Calculated properties

1. Si3GeC2 in Cm: DFT-PBE (remark: doubtful: it includes the strain energy of another functional's geometry) energy relative to the composition-weighted average of SiGe and SiC in their Imm2 forms 76.01 meV atom⁻¹
2. Si6Ge5C in P1: PET-OMat-S (machine-learned potential) energy relative to the composition-weighted average of SiGe and SiC in their Imm2 forms 80.10 meV atom⁻¹